First-principles data

r2SCAN+rVV10 gives USb (R-3m) a colour CIELAB (L*) of 67, a colour CIELAB (a*) of 2, a colour CIELAB (b*) of -1 and a colour CIELAB (C*) of 2. DFT (r2SCAN) gives SrMgSn2 (Pnma) a computed band gap of 0.00 eV. DFT (r2SCAN) predicts that Hf2Ir5GaB2 (P4/mbm) has a permittivity at 633 nm (ε1) of 12 and a permittivity at 633 nm (ε2) of 13. DFT (r2SCAN) predicts that MgB (R-3m) has an interband ε2 (3 eV) of 19 and an interband ε2 (5 eV) of 1.8. DFT (r2SCAN) gives LaY4Sc (C2/m) a bulk modulus of 36 GPa. r2SCAN+rVV10 gives BaGa2Te2S2 (Cccm) a bulk modulus of 30 GPa. DFT (r2SCAN) predicts that CaP3O9 (C2221) has a gap slope with pressure of -15.5 meV/GPa, a computed gap slope with log volume of 0.79 eV, a computed least direct gap slope with log volume of 0.76 eV, a log moment slope with log volume of 0.08 and a hydrostatic bulk modulus of 51.0 GPa. DFT (r2SCAN) gives RuAuAl2 (P4/mmm) a colour CIELAB (L*) of 75, a colour CIELAB (a*) of 3, a colour CIELAB (b*) of 13 and a colour CIELAB (C*) of 14. DFT (r2SCAN) predicts that Hf4Ni4Si7 (I4/mmm) has a formation energy of -0.75 eV/atom. hybrid DFT (HSE06) predicts that BaAg2F6 (C2/c) has a sizes of the largest moments within atomic spheres (Ag) of 0.59 μB and a sizes of the largest moments within atomic spheres (F) of 0.13 μB. r2SCAN+rVV10 gives C3H4BN2Cl3 (P-1) an elastic constant (C45) of 1.1 GPa, an elastic constant (C46) of 1.5 GPa and an elastic constant (C56) of -0.2 GPa. DFT (r2SCAN) predicts that Y6SbP3S2 (C2/m) has an absorption of a small sphere in water (400 to 700 nm) of 10 μm²/μm³ and an absorption of a small sphere in water (700 to 1350 nm) of 17 μm²/μm³. DFT (r2SCAN) gives Co3Ga (I4/mmm) a unscreened plasma energy of free electrons of 6.37 eV, a least unscreened plasma energy over polarisations of 6.19 eV, a lowest plasmon of 18.12 eV, a plasmonic quality −ε1/ε2 at 633 nm of 0.47, a sunlight absorbed by an opaque piece of 34 % and a daylight through a 10 nm film of 29 %. DFT (r2SCAN) predicts that Cd(C4H3N2Cl)2(SCN)2 (P-1) has a r2SCAN gap without the coupling of 2.61 eV. DFT (r2SCAN) predicts that TiMoB2 (Amm2) has a width of hyperbolic range of 0.00 eV and a mean interband ε2 from 800 to 2500 nm of 44. DFT (r2SCAN) predicts that PtAu3Sn6 (P21/c) has a plasma frequency of 3.79 eV, a rms Fermi velocity of 6.10 ×10⁵ m/s, a resistivity times mean free path of 22.2 ×10⁻¹⁶ Ω m², a lowest plasma frequency of 3.64 eV, a highest plasma frequency of 4.07 eV and a resistivity times mean free path along best axis of 20.2 ×10⁻¹⁶ Ω m².